Computed values

## L12 TiZn3 (space group Pm-3m), Zr substituting for Ti, 25% Zr
PBEsol results
electronic density of states near the Fermi level (within about 0.4 eV): 0.694 states/eV per atom

## rhombohedral metallic silver (Ag) (space group R-3m, #166), (10-11) surface plane, 12.3 Å film
PBEsol results
electronic density of states near the Fermi level (within about 0.2 eV): 0.267 states/eV per atom

## monoclinic Al2Ga2PAs3 (space group Pm, #6), neutral Al-on-As antisite (Al_As) (site 1 of 3), 32-atom cell, from the pure elements
SevenNet-0 (machine-learned potential) results
energy of formation: 1.7 eV

## rhombohedral MgZn3O4(11-20) surface (space group R3m, #160), 6.4 Å film
PBE+D3(BJ) results
ionization energy: 5.8 eV